crystal	space group	functional	result
orthorhombic LuCu2	Imma	r²SCAN	bulk modulus 101 GPa
Ca(NH3)2Br2	C2/m	r2SCAN+rVV10	electron density of states mass 0.42 m_e; effective density of conduction states at 300 K 6.7e+18 per cm³; distance to the next conduction band 0.79 eV; hole mass 2.2 m_e; hole density of states mass 2.4 m_e; effective density of valence states at 300 K 9.2e+19 per cm³